rev-vdW-DF2 predicts that MoO(OH)Cl2* → MoOCl2* + OH* on Mo(110) (remark: the saddle has no imaginary mode on a rigid slab; further bonds break past the saddle) has a breaking Mo-O bond distance at the TS of 3.12 Å, a net Bader charge on the adsorbate in the activated complex of -1.95 e and a zero-point vibrational energy correction to the forward reaction barrier of -0.02 eV.